DFT results

[r2SCAN-D4//ωB97X-D3(BJ)] gas-phase ion-pair formation e⁻ + HfI(NMe2)3 → Hf(NMe2)3⁺ + I⁻ + e⁻ (remark: not checked against measurements): thermodynamic threshold energy at 0 K = 6.48 eV
[CCSD(T)//ωB97X-D3(BJ)] the gas-phase dissociative electron attachment e⁻ + B(O)H → BO⁻ + H (remark: not checked against measurements): thermodynamic threshold energy at 0 K = 2.21 eV
[ωB97M-V//ωB97X-D3(BJ)] reaction Zr(CF3)Cl3(g) + e⁻ → ZrCl3⁺(g) + CF3(g) + 2e⁻ (remark: not checked against measurements): thermodynamic threshold energy at 0 K = 10.71 eV
[B2GP-PLYP-D3(BJ)//ωB97X-D3(BJ)] gas-phase dissociative electron attachment e⁻ + Cu(NMe2)2 → Cu(NMe2) + NMe2⁻ (remark: not checked against measurements): thermodynamic threshold energy at 0 K = 1.41 eV
[ωB97M-V//ωB97X-D3(BJ)] gas-phase dissociative ionization e⁻ + Mo(NtBu)(NMe2)2 → Mo(NMe2)2 + NtBu⁺ (rearranged) + 2 e⁻ (remark: not checked against measurements; a ground state's spin is unsure): thermodynamic threshold energy at 0 K = 10.61 eV
[ωB97M-V//ωB97X-D3(BJ)] the gas-phase dissociative ionization e⁻ + Pd(hfac) → Pd + hfac⁺ (rearranged) + 2 e⁻, hfac: hexafluoroacetylacetonato (remark: not checked against measurements): thermodynamic threshold energy at 0 K = 12.77 eV
[ωB97M-V//ωB97X-D3(BJ)] electron-induced dipolar dissociation of gaseous Cu(OH)2 into Cu(OH)⁺ and OH⁻ (remark: not checked against measurements): thermodynamic threshold energy at 0 K = 10.45 eV
[PBE0-D3(BJ)//ωB97X-D3(BJ)] gas-phase dissociative electron attachment e⁻ + NiCl2(NHMe2) → NiCl2⁻ + HNMe2 (remark: not checked against measurements): thermodynamic threshold energy at 0 K = -1.41 eV
[PBE0-D3(BJ)//ωB97X-D3(BJ)] gas-phase dissociative electron attachment e⁻ + MoCl(OEt) → MoCl⁻ + OEt (remark: not checked against measurements; a ground state's spin is unsure; a structure keeps a stray imaginary mode): thermodynamic threshold energy at 0 K = 2.27 eV
[ωB97M-V//ωB97X-D3(BJ)] loss of O⁻ from OsOCl on gas-phase electron attachment to leave neutral OsCl (remark: not checked against measurements; unsure, as CCSD(T) disagrees): thermodynamic threshold energy at 0 K = 4.37 eV
[ωB97M-V//ωB97X-D3(BJ)] dissociative electron attachment to gas-phase GeF4(OH2) producing GeF4⁻ and H2O (remark: not checked against measurements): thermodynamic threshold energy at 0 K = -1.19 eV
[ωB97M-V//ωB97X-D3(BJ)] electron-induced heterolytic cleavage RuCl2(CO) → RuCl(CO)⁺ + Cl⁻ in the gas phase (remark: not checked against measurements): thermodynamic threshold energy at 0 K = 8.27 eV
[PBE0-D3(BJ)//ωB97X-D3(BJ)] gas-phase ion-pair formation e⁻ + MgEtCl → MgCl⁻ + C2H5⁺ + e⁻ (remark: not checked against measurements): thermodynamic threshold energy at 0 K = 8.90 eV
[B2GP-PLYP-D3(BJ)//ωB97X-D3(BJ)] gas-phase dissociative ionization e⁻ + Mo(NCMe)2 → Mo(NCMe)⁺ (rearranged) + MeCN + 2 e⁻, NCMe: acetonitrile (remark: not checked against measurements): thermodynamic threshold energy at 0 K = 5.98 eV
[ωB97M-V//ωB97X-D3(BJ)] gas-phase dissociative electron attachment e⁻ + EtNH2 → NHEt⁻ + H, parent molecule: ethylamine (remark: not checked against measurements): thermodynamic threshold energy at 0 K = 3.66 eV
[CCSD(T)//ωB97X-D3(BJ)] gas-phase dissociative electron attachment e⁻ + BCl2(OEt) → BCl2 + OEt⁻ (remark: not checked against measurements): thermodynamic threshold energy at 0 K = 4.21 eV
[CCSD(T)//ωB97X-D3(BJ)] gas-phase DI channel e⁻ + CF3CF2CH3 → 2e⁻ + CH3CFCF3⁺ + F, parent molecule: 1,1,1,2,2-pentafluoropropane: thermodynamic threshold energy at 0 K = 13.68 eV
[CCSD(T)//ωB97X-D3(BJ)] gas-phase dissociative ionization e⁻ + InMe(OH2) → In(OH2) + CH3⁺ + 2 e⁻ (remark: not checked against measurements): thermodynamic threshold energy at 0 K = 12.12 eV
[B2GP-PLYP-D3(BJ)//ωB97X-D3(BJ)] gas-phase DI channel e⁻ + WF(OH) → 2e⁻ + W(OH)⁺ + F (remark: not checked against measurements; a ground state's spin is unsure): thermodynamic threshold energy at 0 K = 13.77 eV
[PBE0-D3(BJ)//ωB97X-D3(BJ)] the gas-phase dissociative electron attachment e⁻ + ScH(NHMe)2 → Sc(NHMe)2⁻ + H (remark: not checked against measurements): thermodynamic threshold energy at 0 K = 2.46 eV
[CCSD(T)//ωB97X-D3(BJ)] gas-phase dissociative electron attachment e⁻ + Mg(SMe)2 → Mg(SMe) + SMe⁻ (remark: not checked against measurements): thermodynamic threshold energy at 0 K = 1.43 eV
[B2GP-PLYP-D3(BJ)//ωB97X-D3(BJ)] gas-phase DI channel e⁻ + POF3 → 2e⁻ + POF2⁺ + F (remark: not checked against measurements): thermodynamic threshold energy at 0 K = 16.00 eV
[PBE0-D3(BJ)//ωB97X-D3(BJ)] dissociative attachment process e + SbFBr → Br + SbF⁻ in the gas phase (remark: not checked against measurements): thermodynamic threshold energy at 0 K = 1.58 eV
[ωB97M-V//ωB97X-D3(BJ)] electron-induced heterolytic cleavage PHBr → PBr⁺ + H⁻ in the gas phase (remark: not checked against measurements): thermodynamic threshold energy at 0 K = 11.18 eV